Calculated properties

When thermal ALD of Ru on Ru(0001) with an Ru(hfac)2(CO)2 half-cycle followed by a SiH(CH3)3 half-cycle (doses: 10 Pa for 2 s then 100 Pa for 10 s, with 5 s purges, hfac: hexafluoroacetylacetonate) is calculated with a mean-field microkinetic model on rev-vdW-DF2 (worse than guessing on published processes) (remark: this model missed its lab check; the model has no sink for the precursor's carbon, so any that stays limits growth; no growth of Ru, with solid C favoured; that may be false, as this functional puts deposition too far uphill), the net Ru growth per cycle (100 °C) is 0.00 atoms/nm², the net Ru growth per cycle (200 °C) is 0.00 atoms/nm², the net Ru growth per cycle (300 °C) is 0.00 atoms/nm² and the net Ru growth per cycle (400 °C) is 0.00 atoms/nm².

We ran a mean-field microkinetic model on rev-vdW-DF2 (worse than guessing on published processes) on the Ru(CO)5 → SiHCl3 → H2 thermal ALD cycle for RuSi on the Ru/Si-terminated RuSi(110) substrate (CsCl structure type) (doses: 10 Pa for 2 s then 100 Pa for 10 s then 100 Pa for 10 s, with 5 s purges) (remark: this model missed its lab check; growth from the precursor alone may be false; the model has no sink for the precursor's carbon, so any that stays limits growth; unlimited, CVD-like growth from an endless supply of gas, off the film's composition, with solid SiO2 favoured) and found that its net Ru growth per cycle (100 °C) is 1.5 atoms/nm² and its net Si growth per cycle (100 °C) is 0.51 atoms/nm².